DFT results

O vacancy in the near-interface region of amorphous HfO2 on a single MoS2 layer, interface 2, depth 4.3 Å into a-HfO2, 4 hafnium neighbors by TASK (remark: one site in one model; one charge is only metastable; includes a wider rearrangement of the stack; not converged with the cell's size; a lower structure may be missing; the same calculation in HSE06 missed its lab check) → trap energy above the valence band of 1L MoS2, +2/+1 transition 3.81 eV